First-principles data

transition-state theory on optB88-vdW//r²SCAN+rVV10 run on amorphous SiO2 with 4.1 OH per nm², reaction O-[C2H6ClSi]* + HfCl4 → O-HfCl3* + [C2H6ClSi]Cl at a full inhibitor layer of dichlorodimethylsilane (bound by SiMe2Cl2 + H* → SiC2H6Cl* + HCl; 2.8 per nm²), 1.45 nm² cell, gas at 10 Pa (remark: not checked against measurements; one patch of a glass that a learned potential made; the slab has a lower form; with estimated vibrations) finished: common logarithm of the net per-site reaction rate in s⁻¹ at 150 °C, competition from other reactions ignored = -16.1, common logarithm of the net per-site reaction rate in s⁻¹ at 250 °C, competition from other reactions ignored = -13.2, common logarithm of the net per-site reaction rate in s⁻¹ at 350 °C, competition from other reactions ignored = -11.2
transition-state theory on rev-vdW-DF2//r²SCAN+rVV10 run on hydroxylated ZrO2(-111) in the monoclinic phase, with 4.5 bridging OH/nm², reaction O-H* + Zr(NMe2)4 → O-Zr(NMe2)3* + HNMe2 (Zr(NMe2)4 = tetrakis(dimethylamido)zirconium) at a full inhibitor layer of acetic acid (bound by AcOH + OH* → C2H3O2* + H2O; 4.5 per nm²), less one molecule per cell,, at a gas pressure of 10 Pa, in a 1.33 nm² simulation cell (remark: not checked against measurements; an unconfirmed saddle; with estimated vibrations) finished: common logarithm of the net per-site reaction rate in s⁻¹ at 150 °C, competition from other reactions ignored = 3.9, common logarithm of the net per-site reaction rate in s⁻¹ at 250 °C, competition from other reactions ignored = 2.0, common logarithm of the net per-site reaction rate in s⁻¹ at 350 °C, competition from other reactions ignored = 0.5
transition-state theory on optB88-vdW//r²SCAN+rVV10 run on clean (110) facet of Mo, reaction OctPO3H2 → C8H18O3P* + H* (by C-H scission; OctPO3H2 = octylphosphonic acid), at a gas pressure of 10 Pa, in a 1.54 nm² simulation cell (remark: r2SCAN+rVV10 missed its lab check on sticking probabilities; crowded by its periodic images; with estimated vibrations) finished: common logarithm of the net per-site reaction rate in s⁻¹ at 150 °C, competition from other reactions ignored = 4.1, common logarithm of the net per-site reaction rate in s⁻¹ at 250 °C, competition from other reactions ignored = 4.2, common logarithm of the net per-site reaction rate in s⁻¹ at 350 °C, competition from other reactions ignored = 4.2, common logarithm of the net per-site reaction rate in s⁻¹ at 450 °C, competition from other reactions ignored = 4.1
transition-state theory on r²SCAN+rVV10 run on TiN(100) (clean surface), reaction [C4H4N]* + Ru(tmm)(CO)3 → [C4H4N]Ru(tmm)(CO)2* + CO (Ru(tmm)(CO)3 = tricarbonyl(trimethylenemethane)ruthenium) at a full inhibitor layer of pyrrole (bound by pyrrole → C4H4N* + ½ H2; 3.9 per nm²), at a gas pressure of 10 Pa, in a 1.78 nm² simulation cell (remark: not checked against measurements; a higher saddle may lie on the way; from a constrained structure, not a true saddle; other bonds change too; with estimated vibrations) finished: common logarithm of the net per-site reaction rate in s⁻¹ at 150 °C, competition from other reactions ignored = -20.4, common logarithm of the net per-site reaction rate in s⁻¹ at 250 °C, competition from other reactions ignored = -17.0, common logarithm of the net per-site reaction rate in s⁻¹ at 350 °C, competition from other reactions ignored = -14.6
transition-state theory on optB88-vdW//r²SCAN+rVV10 run on amorphous HfO2 with 6.7×10¹⁴ OH/cm², reaction O-H* + HfCl4 → O-HfCl3* + HCl at a full inhibitor layer of 2,2,6,6-tetramethyl-3,5-heptanedione (enol) (bound by Hthd + OH* → C11H19O2* + H2O; 1.7 per nm²), less one molecule per cell,, at a gas pressure of 10 Pa, in a 1.19 nm² simulation cell (remark: not checked against measurements; an unconfirmed saddle; one patch of a glass that a learned potential made; with estimated vibrations) finished: common logarithm of the net per-site reaction rate in s⁻¹ at 150 °C, competition from other reactions ignored = 3.7, common logarithm of the net per-site reaction rate in s⁻¹ at 250 °C, competition from other reactions ignored = 4.1, common logarithm of the net per-site reaction rate in s⁻¹ at 350 °C, competition from other reactions ignored = 4.1
transition-state theory on r²SCAN+rVV10 run on clean (110) facet of W, reaction HfCp2Me2 → Hf(C5H5)2Me* + Me* (HfCp2Me2 = bis(cyclopentadienyl)dimethylhafnium) at a full inhibitor layer of acetylacetone (enol) (bound by Hacac → C5H7O2* + ½ H2; 2.7 per nm²), less one molecule per cell,, at a gas pressure of 10 Pa, in a 1.48 nm² simulation cell (remark: not checked against measurements; no saddle was found; the product can fall back, so it assumes a further step that takes 1 s; the products lie above the transition state; with estimated vibrations) finished: common logarithm of the net per-site reaction rate in s⁻¹ at 150 °C, competition from other reactions ignored = -11.9, common logarithm of the net per-site reaction rate in s⁻¹ at 250 °C, competition from other reactions ignored = -9.6, common logarithm of the net per-site reaction rate in s⁻¹ at 350 °C, competition from other reactions ignored = -8.2
transition-state theory on optB88-vdW//r²SCAN+rVV10 run on amorphous Si3N4 with 4.3 NH2 and 4.3 NH per nm², reaction [C4H8O]* + Mo(PhEt)2 → [C4H8O]Mo(PhEt)* + PhEt (Mo(PhEt)2 = bis(ethylbenzene)molybdenum) at a full inhibitor layer of butanal (bound by butanal → C4H8O*; 0.9 per nm²), 1.16 nm² cell, gas at 10 Pa (remark: not checked against measurements; crowded by its periodic images; from a constrained structure, not a true saddle; its edge-sharing tetrahedra may be unusually reactive; one patch of a glass that a learned potential made; the slab has a lower form; with estimated vibrations) finished: common logarithm of the net per-site reaction rate in s⁻¹ at 150 °C, competition from other reactions ignored = -13.5, common logarithm of the net per-site reaction rate in s⁻¹ at 250 °C, competition from other reactions ignored = -10.8, common logarithm of the net per-site reaction rate in s⁻¹ at 350 °C, competition from other reactions ignored = -9.5
transition-state theory on r²SCAN+rVV10 run on clean (0001) facet of Ru, reaction Hf(NMe2)4 → Hf(NMe2)3* + NMe2* (Hf(NMe2)4 = tetrakis(dimethylamido)hafnium) at a full inhibitor layer of butanal (bound by butanal → C4H7O* + ½ H2; 3.8 per nm²), less one molecule per cell,, at a gas pressure of 10 Pa, in a 1.57 nm² simulation cell (remark: not checked against measurements; a higher saddle may lie on the way; the inhibitors move aside, over an unknown barrier; the product can fall back, so it assumes a further step that takes 1 s; with estimated vibrations) finished: common logarithm of the net per-site reaction rate in s⁻¹ at 150 °C, competition from other reactions ignored = -2.7, common logarithm of the net per-site reaction rate in s⁻¹ at 250 °C, competition from other reactions ignored = -6.0, common logarithm of the net per-site reaction rate in s⁻¹ at 350 °C, competition from other reactions ignored = -8.3